{"compound": "InTiSBr5", "space_group": "P2/m", "method": "r2SCAN+rVV10", "magnetic moment per atom [Bohr magnetons per atom]": 0.00}
{"compound": "LaThPbSb", "space_group": "P4/nmm", "method": "r²SCAN", "magnetic moment per atom [Bohr magnetons per atom]": 0.00}
{"compound": "PbSnO2", "space_group": "P4mm", "method": "r2SCAN+rVV10", "E_f [eV per atom]": -1.37}
{"compound": "CsBr2F", "space_group": "P4/mmm", "method": "r²SCAN", "E_f [eV per atom]": -1.50}